La<sub>2</sub>Sb(101) surface in P4/nmm, film thickness 12.3 Å by HSE (remark: doubtful) → density of states within about 0.2 eV of the Fermi energy 0.878 states/eV per atom
AgHfSc, (001)-oriented film, ~12 Å thick ({001} of the parent tetragonal lattice) by r²SCAN → density of states within about 0.2 eV of the Fermi energy 1.462 states/eV per atom
RuPt2Au in R-3m, (11-20) surface, 4.1 Å film by SOGGA → density of states within about 0.2 eV of the Fermi energy 1.517 states/eV per atom
Au<sub>4</sub>NiY<sub>5</sub>(101) surface in P4/mmm, film thickness 3.4 Å by AM05 → density of states within about 0.2 eV of the Fermi energy 1.270 states/eV per atom
NiRhLaSi<sub>2</sub> in P4/nmm by HSE12s → density of states within about 0.2 eV of the Fermi energy 0.280 states/eV per atom
Cu<sub>3</sub>Ni<sub>2</sub>Pt(010) surface in Cm, film thickness 5.2 Å by GGA-PBEsol → density of states within about 0.2 eV of the Fermi energy 1.129 states/eV per atom, spin polarization around the Fermi energy -57.36 %, maximum spin magnetic moment on a single atom 0.661 μ_B
AlMn<sub>2</sub>Mo(110) surface in P4/mmm, film thickness 4.2 Å by r²SCAN (remark: doubtful) → density of states within about 0.2 eV of the Fermi energy 0.638 states/eV per atom, spin polarization around the Fermi energy -30.71 %, maximum spin magnetic moment on a single atom 3.627 μ_B
NiCaO<sub>3</sub>(100) surface in I4/mcm, film thickness 5.0 Å by GGA-PBEsol → density of states within about 0.2 eV of the Fermi energy 0.887 states/eV per atom, maximum spin magnetic moment on a single atom 0.000 μ_B
Sc<sub>2</sub>YS<sub>3</sub> in P-3m1 by HSE12s → density of states within about 0.2 eV of the Fermi energy 0.433 states/eV per atom
Ir2In5 in C2/c, (001) surface, 3.8 Å film by GGA-PBEsol → density of states within about 0.2 eV of the Fermi energy 0.647 states/eV per atom
Nb<sub>2</sub>PtS<sub>4</sub>Se<sub>2</sub> in C2/m by HSE06+D3(BJ) → density of states within about 0.2 eV of the Fermi energy 0.133 states/eV per atom
Pt<sub>2</sub>Ta(010) surface in Immm, film thickness 9.8 Å by vdW-DF-cx → density of states within about 0.2 eV of the Fermi energy 0.782 states/eV per atom
Ba3In4Ge2 in C2/m by HSE → density of states within about 0.2 eV of the Fermi energy 0.147 states/eV per atom
CuPt<sub>2</sub>Ti in P4/mmm by DFT-LDA → density of states within about 0.2 eV of the Fermi energy 0.404 states/eV per atom, Fermi-surface average of v<sub>F</sub> 4.857 10⁵ m/s
V<sub>2</sub>GeO<sub>6</sub> in C2/m by GGA-PBEsol → density of states within about 0.2 eV of the Fermi energy 0.616 states/eV per atom, spin polarization around the Fermi energy 98.82 %, isotropic shear modulus μ (Hill approximation) 55.28 GPa, aggregate Young's modulus Y (VRH) 146.1 GPa, maximum spin magnetic moment on a single atom 0.836 μ_B, ν<sub>H</sub> 0.321
AlAuTi in P-6m2 by DFT-LDA → density of states within about 0.2 eV of the Fermi energy 0.851 states/eV per atom, Fermi-surface average of v<sub>F</sub> 2.916 10⁵ m/s
SnPt<sub>2</sub>U in P6<sub>3</sub>/mmc by OFR2 → density of states within about 0.2 eV of the Fermi energy 1.320 states/eV per atom, spin polarization around the Fermi energy 44.38 %, maximum spin magnetic moment on a single atom 1.801 μ_B
Zn<sub>3</sub>CrZr<sub>4</sub>(110) surface in P4/mmm, film thickness 9.3 Å by HISS → density of states within about 0.2 eV of the Fermi energy 0.355 states/eV per atom, spin polarization around the Fermi energy -24.68 %, maximum spin magnetic moment on a single atom 3.620 μ_B
Zn<sub>2</sub>Ni<sub>2</sub>Ge(10-10) surface in P-3m1, film thickness 10.2 Å by r²SCAN → density of states within about 0.2 eV of the Fermi energy 0.409 states/eV per atom
Au8Al in C2/m, (100) surface, 17.6 Å film by vdW-DF3-opt2 → density of states within about 0.2 eV of the Fermi energy 0.303 states/eV per atom
GaInAu<sub>3</sub>Sb(100) surface in P2<sub>1</sub>/m, film thickness 7.7 Å by r²SCAN (remark: doubtful) → density of states within about 0.2 eV of the Fermi energy 0.334 states/eV per atom
Rh4Ni in Immm, (001) surface, 13.2 Å film by r²SCAN → density of states within about 0.2 eV of the Fermi energy 1.711 states/eV per atom
Ga<sub>2</sub>IrSc(110) surface in Cmcm, film thickness 11.5 Å by rev-vdW-DF2 → density of states within about 0.2 eV of the Fermi energy 0.510 states/eV per atom
Au<sub>5</sub>Ta, (10-10)-oriented film, ~13 Å slab cut parallel to {11-20} of the hexagonal parent structure, with Cu occupying the outermost Au sites by r²SCAN → density of states within about 0.2 eV of the Fermi energy 0.605 states/eV per atom